Simulation summary

Q: What does DFT-r2SCAN give for CaPtSn (space group P4/nmm)?
A: The density is 8.007 g/cm³, the mean distance to the nearest neighbour is 2.856 Å, the lattice constant a is 4.630 Å, the lattice constant c is 6.846 Å and the mean distance from the Pt site to its 4 nearest neighbours is 2.731 Å.

Task: estimate the DFT-r2SCAN result for CaMgO4Sr2 (space group I-4m2).
Answer: density 4.333 g/cm³, mean distance to the nearest neighbour 2.270 Å, lattice constant a 4.933 Å, lattice constant c 9.562 Å, mean distance from Ca to its 6 nearest neighbours 2.422 Å and mean distance from Mg to its 6 nearest neighbours 2.347 Å

Q: What does DFT-r2SCAN give for O6PbSnTi2 (space group I4mm)?
A: The density is 6.437 g/cm³, the mean distance to the nearest neighbour is 1.962 Å, the lattice constant a is 5.401 Å, the mean distance from Pb to its 8 nearest neighbours is 2.649 Å and the mean distance from Sn to its 8 nearest neighbours is 2.592 Å.

Task: estimate the DFT-r2SCAN result for Ag2S2SiTe (space group Imm2).
Answer: density 4.935 g/cm³, mean distance to the nearest neighbour 2.328 Å, lattice constant a 4.033 Å, lattice constant b 11.84 Å, lattice constant c 6.139 Å and mean distance from the Si site to its 2 nearest neighbours 2.095 Å

Q: What does DFT-HSE06 give for CsO3Ta (space group Pm-3m)?
A: The density is 8.732 g/cm³, the mean distance to the nearest neighbour is 2.219 Å, the lattice constant a is 4.098 Å and the mean distance from the Cs site to its 12 nearest neighbours is 2.898 Å.

Task: estimate the DFT-r2SCAN result for AgCaMg (space group I4mm).
Answer: density 3.913 g/cm³, mean distance to the nearest neighbour 2.975 Å, lattice constant a 3.577 Å, lattice constant c 11.42 Å and mean distance from the Ag site to its 12 nearest neighbours 3.216 Å

Task: estimate the DFT-r2SCAN result for AlGeKO4 (space group I-4).
Answer: density 2.992 g/cm³, mean distance to the nearest neighbour 1.883 Å, lattice constant a 5.419 Å, lattice constant c 7.662 Å and mean distance from the Ge site to its 4 nearest neighbours 1.740 Å

Q: What does r²SCAN+D3(BJ) give for ordered Nb2Te0.25S0.75 (space group I4mm)?
A: The density is 7.203 g/cm³, the mean distance to the nearest neighbour is 2.605 Å, the lattice constant a is 4.737 Å, the lattice constant c is 19.87 Å, the mean distance from Te to its 5 nearest neighbours is 2.911 Å and the mean distance from S to its 5 nearest neighbours is 2.551 Å.

In the lab, Nb2O5 (phase not stated) shows a density of 4.47 g/cm³ (theoretical (fully dense)).
Task: estimate the DFT-PBEsol result for Nb2O5 (space group Fdd2) (remark: doubtful).
Answer: density 2.615 g/cm³, lattice constant a 11.37 Å and lattice constant c 5.456 Å

Q: What does DFT-PBEsol give for ordered Sc0.8Ga0.2N (space group Immm)?
A: The density is 4.875 g/cm³, the mean distance to the nearest neighbour is 2.196 Å, the lattice constant a is 3.134 Å, the lattice constant b is 4.465 Å, the lattice constant c is 15.56 Å and the mean distance from the Ga site to its 6 nearest neighbours is 2.190 Å.

Task: estimate the DFT-PBEsol result for F8InLi5 (space group I-4m2).
Answer: density 3.759 g/cm³, mean distance to the nearest neighbour 1.941 Å, lattice constant a 6.459 Å, lattice constant c 6.385 Å and mean distance from the Li site to its first shell of neighbours 2.345 Å

Q: What does DFT-r2SCAN give for Ge5Pb (space group P63mc)?
A: The density is 6.157 g/cm³, the mean distance to the nearest neighbour is 2.507 Å, the lattice constant a is 4.139 Å, the lattice constant c is 20.74 Å and the mean distance from the Pb site to its 4 nearest neighbours is 2.666 Å.